Simulation summary

LiSeAsS in Cm / LDA (remark: doubtful: it includes the strain energy of another functional's geometry) / energy of formation -0.65 eV/atom